First-principles data

crystal, symmetry, case, functional, result, measured
Nb2Co7, C2/m, -, MACE-MPA-0 (machine-learned potential), mean atomic volume 12.3 A^3/atom, -
Na2AgCoCl6, "P-3m1, No. 164", -, WC, conduction-band effective mass 1.53 m_e, -
SrCoAlO6, "P-31c, No. 163", -, DFT-HSE06, calculated band-gap energy 0.00 eV, -
tetragonal perovskite SrRuO3, "I4/mcm, No. 140", "+2.4% (100) biaxial strain, out-of-plane dimension fixed", DFT-r2SCAN, magnetization M 0.42 μ_B/atom, "unstrained SrRuO3 (GdFeO3-type orthorhombic perovskite, Pnma): saturation moment per atom = 0.32 μB (approximate)"